DFT results

Q: What does DFT-r2SCAN give for monoclinic Zn₉Ga₄Te₁₁ (Pm)?
A: The mean atomic volume is 28.5 Å³ per atom.